Calculated properties

| crystal | case | theory | remark | ionization potential [eV] |
|---|---|---|---|---|
| MgZnPI | atomically thin sheet, uniaxially strained in-plane by +2%, normal to a shortest lattice vector | HSE06@PBE | doubtful | 3.7 |
| hafnium titanium sulfide Hf2TiS6 | atomically thin sheet, biaxially strained in plane by +1.5% | PBEsol | - | 6.2 |
| HgGeTe2 | atomically thin sheet, biaxially strained in plane by -1.2% | RPBE | doubtful | 5.1 |
| ordered GaSe0.5S0.5 | atomically thin sheet, biaxially strained in plane by +2% | HSE06@PBE | doubtful | 6.3 |
| Mo3Se5S | sheet | PBE | doubtful | 5.5 |
| CuBr (copper monobromide) | atomically thin sheet, in the CuI lattice | LDA | - | 5.4 |
| HfS2 (hafnium(IV) sulfide) | atomically thin sheet | HSEsol | - | 6.9 |
| CuI (copper monoiodide) | atomically thin sheet | rSCAN | - | 5.0 |
| InSbTe3 | atomically thin sheet, biaxially strained in plane by +1% | PBEsol | doubtful | 4.9 |
| Sb2S3 (diantimony trisulfide) | atomically thin sheet | PBE0@PBE | - | 6.0 |
| WPCl | atomically thin sheet | PBEsol | doubtful | 6.4 |
| BiSbSe2Te | atomically thin sheet | LAK | - | 5.8 |
| GeTe | sheet | PBE+SOC | - | 4.2 |
| BiSbTe3 | atomically thin sheet | PBEsol | - | 5.1 |
| ordered BiScSe0.5Te2.5 | atomically thin sheet | PBEsol | doubtful | 5.3 |
| ordered SnS0.5Se0.5 | atomically thin sheet, uniaxially strained in-plane by +0.8%, normal to a shortest lattice vector | PBE | - | 4.4 |
| SnSc2Se4 | sheet | PBEsol | doubtful | 5.4 |
| W2SSe3 | sheet | HSE06@PBE | doubtful | 5.2 |
| Bi3Sb3SeS2Te6 | sheet, +0.8% biaxial strain in its plane | PBE+D3(BJ) | doubtful | 5.1 |
| GeSe (germanium(II) selenide) | atomically thin sheet, biaxially strained in plane by +0.75% | HSEsol | - | 5.3 |
| ordered BiSbSe0.5Te2.5 | atomically thin sheet, uniaxial ε = +1.5% along the shortest lattice translation | HSE06+D3(BJ) | - | 5.4 |
| WSTe | atomically thin sheet, biaxially strained in plane by +1% | r²SCAN | doubtful | 4.4 |
| indium gallium telluride InGa5Te6 | atomically thin sheet, biaxially strained in plane by -1.2% | PBE0@PBE | - | 5.6 |
| hafnium zirconium sulfide Hf2ZrS6 | atomically thin sheet, biaxially strained in plane by +1% | PBEsol | - | 6.4 |